First-principles data

[v2-sregTM] Al2GaGd3Ni3 in Amm2: net spin moment = 2.4 μB/atom